crystal & space group & case & functional & calculated band-gap energy [eV] \\
\hline
Sr$_2$SnI$_6$ & C2/m & +1.5% biaxial strain in the (001) plane & r2SCAN50 & 5.07 \\